Within r2SCAN+rVV10, C18H12ClCu2N4O2 [#40] is found to have a saturation magnetization of 0.030 T.

Within r²SCAN, Gd2Cu2In [#127] is found to have a saturation magnetization of 1.65 T and a spin polarisation at the Fermi level of 3 %.

Within r²SCAN, Ca3RuO6 [#148] is found to have a saturation magnetization of 0.17 T and a spin polarisation at the Fermi level of 100 %.

Within r²SCAN, CoRh2Pt3 [#11] is found to have a saturation magnetization of 0.66 T and a spin polarisation at the Fermi level of -3 %.

CoPd2Pt8 [C2/m] was studied in r²SCAN, where its saturation magnetization equals 0.34 T and its spin polarisation at the Fermi level equals -12 %.

Within r²SCAN, Na5AmO4 [Immm] is found to have a saturation magnetization of 0.47 T and a spin polarisation at the Fermi level of 95 %.

Rh3PtB [C2/m] was studied in r²SCAN, where its saturation magnetization equals 0.40 T and its spin polarisation at the Fermi level equals -24 %.

Within r²SCAN, V6Fe5Ru [#71] is found to have a saturation magnetization of 0.37 T and a spin polarisation at the Fermi level of 39 %.

K4AmNb5O15 [#12] was studied in r²SCAN, where its saturation magnetization equals 0.24 T and its spin polarisation at the Fermi level equals 14 %.

Within r²SCAN, Ag8VS6 [#31] is found to have a saturation magnetization of 0.039 T and a spin polarisation at the Fermi level of 100 %.

Within r²SCAN, VRh3Pt12 [#123] is found to have a saturation magnetization of 0.17 T and a spin polarisation at the Fermi level of -16 %.

AlCrTaO6 [#102] was studied in r2SCAN+U, where its saturation magnetization equals 0.26 T.

Rh4Pt5 [#139] was studied in r²SCAN, where its saturation magnetization equals 0.43 T and its spin polarisation at the Fermi level equals 28 %.

Cs2NbI2Br4 [#139] was studied in r2SCAN+rVV10, where its saturation magnetization equals 0.035 T.

K3Na2TlF9 [#164] was studied in r²SCAN, where its saturation magnetization equals 0.048 T and its spin polarisation at the Fermi level equals -95 %.

Mn21Si2C6 [#146] was studied in r²SCAN, where its saturation magnetization equals 0.18 T and its spin polarisation at the Fermi level equals 7 %.

Within r²SCAN, MnCr2TiSe6 [R3] is found to have a saturation magnetization of 0.61 T.

NiCd [#227] was studied in r²SCAN, where its saturation magnetization equals 0.18 T and its spin polarisation at the Fermi level equals -23 %.

C20H28Cu3N4O16 [#2] was studied in r2SCAN+rVV10, where its saturation magnetization equals 0.018 T.

SrTiAsF [#129] was studied in r²SCAN, where its saturation magnetization equals 0.24 T and its spin polarisation at the Fermi level equals -45 %.

Within r²SCAN, Rb2Na2BaF7 [#12] is found to have a saturation magnetization of 0.057 T.

VCo5Pt6 [#71] was studied in r²SCAN, where its saturation magnetization equals 0.72 T and its spin polarisation at the Fermi level equals -39 %.

Within r²SCAN, CrFe2Rh [#25] is found to have a saturation magnetization of 0.69 T and a spin polarisation at the Fermi level of -57 %.

Within r2SCAN+U+rVV10, bonattite (CuSO4·3H2O) is found to have a saturation magnetization of 0.090 T.

Within r²SCAN, Sc3Co2Ni7 [#166] is found to have a saturation magnetization of 0.34 T and a spin polarisation at the Fermi level of -53 %.

Pu3PbH [#221] was studied in r²SCAN, where its saturation magnetization equals 1.89 T and its spin polarisation at the Fermi level equals 95 %.

Within r²SCAN, Fe14IrGa [#65] is found to have a saturation magnetization of 2.29 T and a spin polarisation at the Fermi level of -39 %.

Pu6VO12 [#2] was studied in r2SCAN+U, where its saturation magnetization equals 1.24 T and its spin polarisation at the Fermi level equals 100 %.

rubidium tetrachlorocuprate [#64] was studied in r2SCAN+U+rVV10, where its saturation magnetization equals 0.060 T.

Within r2SCAN+U, Cs2PuV3F12 [C2/m] is found to have a saturation magnetization of 0.50 T and a spin polarisation at the Fermi level of 100 %.

Within r²SCAN, NiPt2Ag [P4/mmm] is found to have a saturation magnetization of 0.32 T and a spin polarisation at the Fermi level of -46 %.

BaMgAgAl2 [#44] was studied in r²SCAN, where its saturation magnetization equals 0.028 T and its spin polarisation at the Fermi level equals -4 %.